Simulation summary

| formula | system | theory | N(E) within ~0.2 eV of E_F [states/eV per atom] |
|---|---|---|---|
| ordered Hf₀.₅Zr₀.₅BiI₀.₅Cl₀.₅ | 2D form | DFT (PBEsol) | 0.517 |